PET-MAD-S 1.6 (machine-learned potential) run on BaAgNiAl5 [C2/m], -1.5% uniaxial strain along [010] finished: volume = 19.3 A^3/atom